Computed values

We ran TASK on tetragonal ScSF [No. 129] and found that its electron effective mass is 0.51 m_e.

We ran DFT-r2SCAN on rhombohedral Ti3Hf3Te4Se2 [No. 155] (periodic 1/1 multilayer) and found that its average DOS within approximately ±0.4 eV of the Fermi level is 0.292 states/eV per atom.